DFT results

Calculations on AlEt3 adsorbed on bare Mo(110) (coverage 0.89 per nm², intact) with r²SCAN+rVV10 (remark: at best metastable, as a reacted form is lower in r2SCAN+rVV10) yield a closest bonding distance of adsorbate Al to surface Mo of 2.69 Å, a closest bonding distance of adsorbate C to surface Mo of 2.57 Å, a closest bonding distance of adsorbate H to surface Mo of 2.08 Å, a maximum change in Al–C bond length upon adsorption of 0.062 Å and a maximum change in C–H bond length upon adsorption of 0.044 Å.